First-principles data

r2SCAN+rVV10 predicts that a free-standing (0001) film of 7 cation layers cut from α (corundum, R-3c) Al2O3 (indexed on a 4.8 × 4.8 × 13.0 Å cell, 2×2 cell, bare, doped with 2 N for O and 1 O vacancy per 78 Å² cell, dopants in the second cation layer) (remark: this method missed its lab check; includes a move of the O vacancy to the surface) has an E_seg relative to the film center (negative favors segregation) of -1.017 eV per N.
r2SCAN+rVV10 predicts that a vacuum-separated ZrO2 (-111) slab containing 6 cation layers and constructed from the monoclinic structure (space group P21/c) (bare, doped with 1 N for O and 1 F for O per 44 Å² cell, dopants in the second cation layer) (remark: this method missed its lab check) has an E_seg relative to the film center (negative favors segregation) of -0.109 eV per N.